With PBEsol at r²SCAN's lattice, we obtain for C on Al's site next to interstitial O in α-Al2O3 (R-3c) (charge +2, C1 symmetry) an average C–O bond length over 3 bonds to the defect C of 1.385 angstrom and a bond length r(O–O) in the defect center of 1.412 angstrom. With RPBE at r²SCAN's lattice, we obtain for interstitial C in monoclinic ZrO2 (P21/c) (charge +4, C1 symmetry) (remark: the structure may be metastable in r2SCAN) an average C–O bond length over 3 bonds to the defect C of 1.293 angstrom. Calculations on C on Si's site next to Ge on Si's site in α-quartz SiO2 (P3221) (charge +1, C1 symmetry) with PBEsol at r²SCAN's lattice yield an average C–O bond length over 3 bonds to the defect C of 1.287 angstrom. Calculations on a defect pair of oxygen-site carbon and hafnium-site strontium in ordered Hf<sub>0.5</sub>Zr<sub>0.5</sub>O<sub>2</sub> (Pc, No. 7) (polar orthorhombic phase, alternating Hf and Zr (001) planes, +4 charge state, 3-fold coordinated O site, C1 symmetry) with PBEsol at r²SCAN's lattice (remark: the structure changed as it relaxed) yield an average C–O bond length over 3 bonds to the defect C of 1.286 angstrom.